Calculations on Ba4MgZn3Ge4 (Imm2) with DFT (PBEsol) yield a V/N of 27.5 Å3/atom.